First-principles data

Compound & Symmetry & Case & Theory & Result \\
\hline
cubic SiC₄ & Pn3̄m & temperature: 900, bands: hse06, carriers: holes, doping: 19 & phonons at Γ and the response to a field (r²SCAN) & static permittivity, as AMSET was given it 4.6; polar phonon's effective energy 72 meV \\
orthorhombic SrZnO₂ (strontium zinc oxide) & Pnma & - & Boltzmann equation in r²SCAN & share of the lattice thermal conductivity that is tunnelling between modes at 300 K by the Boltzmann equation in r2SCAN 6.30 %; ratio of the best direction's lattice thermal conductivity to the worst's at 300 K by the Boltzmann equation in r2SCAN 1.66; lattice thermal conductivity in r2SCAN at 300 K in the worst direction 3.90 W/(m K); mean width of the phonons, as a share of their frequency, at 300 K by the Boltzmann equation in r2SCAN 2.70 %; mean lattice thermal conductivity at 300 K by the Boltzmann equation in r2SCAN 5.22 W/(m K) \\
orthorhombic Y₂LiO₃ & Immm & - & r2SCAN & net moment 0.00 μB per atom \\
filled Re3B-type V₃PN & - & - & PBEsol & energy of formation -1.09 eV per atom \\
hexagonal In₂AuLa₆ & P6̄2m & - & PBEsol & net moment 0.00 μB per atom \\
trigonal HfMg₆N₂ & P3̄m1 & - & r2SCAN & resistivity at 300 K 10.9 μΩ cm \\
Heusler InPt₂Sc & - & - & r2SCAN & density 13.01 g/cm³; cohesive energy 5.44 eV/atom; states at Fermi level 0.429 per eV per atom \\
monoclinic ordered NaIn₀.₅Al₀.₅Sn₂ & P2₁ & temperature: 900, bands: hse06, carriers: electrons, doping: 19 & perturbation theory (r²SCAN) & electronic permittivity, as AMSET was given it 19.1 \\